crystal; system; functional; remark; shortest bond from adsorbate N to surface Zn [angstrom]; shortest bond from adsorbate Ta to surface O [angstrom]; shortest bond from adsorbate N to surface Ga [angstrom]; largest Δr(Ta–N) upon adsorption [angstrom]; largest Δr(C–N) upon adsorption [angstrom]; largest Δr(C–H) upon adsorption [angstrom]
Ta(NMe2)5 adsorbed on bare amorphous InGaZnO4; molecular adsorbate, areal density 0.86 nm⁻²; r2SCAN+rVV10; "partly dissociated, with a bond stretched by over 18%; one small patch, and a learned potential made the glass; at best metastable, as a reacted form is lower in r2SCAN+rVV10; a bond of the surface opens"; 1.99; 1.92; 1.91; 0.495; 0.037; -0.018